Simulation summary

Q: What does DFT-r2SCAN give for the (100) surface of GdH2 (Fm-3m) (ending in half a plane of Gd over 2 H)?
A: The vertical relaxation of surface gadolinium (negative towards the centre of the slab) is -0.22 Å.

Q: What does DFT-r2SCAN give for the Cu1 Si1 Yb1 (10-10) surface (#194) (terminated by half a plane of Yb, with CuSi beneath)?
A: The vertical relaxation of surface ytterbium (negative towards the centre of the slab) is -0.33 Å.

Task: estimate the DFT-r2SCAN result for the strontium tetraborate (100) surface (#31) (terminated by half a plane of SrO, with B beneath).
Answer: energy of occupied surface states above the valence band maximum 0.18 eV and direction-averaged surface stress (tensile positive) -1.5 N/m

Task: estimate the DFT-HSE06 result for Ga_i in Al1 Ga3 O6 (#148).
Answer: (3+/+) thermodynamic transition level above the valence band edge 4.82 eV and (3+/+) thermodynamic transition level below the conduction band edge 0.47 eV